Simulation summary

GGA-PBEsol gives Si6GeCSn4 [Pc] (2 + 2 superlattice) an energy of formation of 0.20 eV per atom.
SevenNet-l3i5 (machine-learned potential) predicts that trigonal ordered Hg<sub>0.5</sub>Zn<sub>0.5</sub>Te<sub>0.25</sub>S<sub>0.25</sub>Se<sub>0.5</sub> [P3m1, trigonal] (3/3 superlattice) has a volume of 27.6 Å³ per atom.